{"compound": "sodium indium oxide NaInO2", "space_group": "R-3m", "system": "under biaxial strain of +0.8% in the (0001) plane", "method": "DFT (PBE)", "mean electron mass [electron masses]": 0.26}
{"compound": "MgCdPI", "space_group": "P3m1", "method": "r²SCAN+D3(BJ)", "mean electron mass [electron masses]": 0.12}